Calculated properties

Q: What does r²SCAN+D4 give for monoclinic PCl3·H2O [P2_1, no. 4]?
A: The magnetic moment is 0.00 μB/atom.